Calculated properties

1. InGaZnO4 in the amorphous phase, O atom (bonded to 1 Ga and 2 Zn; 3.24 Å from the defect) at an O vacancy (charge 0; the missing O was bonded to 2 In and 1 Zn; nearest metals Zn at 1.7 Å, In at 1.8 Å, In at 2.2 Å, Zn at 2.7 Å and Zn at 3.1 Å): r2SCAN meta-GGA (remark: not checked against measurements; a learned potential made the glass; with the core hole its sign may differ) initial-state O 1s binding energy relative to the average for oxygen in the defect-free film -0.08 eV, initial-state ΔBE(O 1s) vs. the same atom without the defect 0.10 eV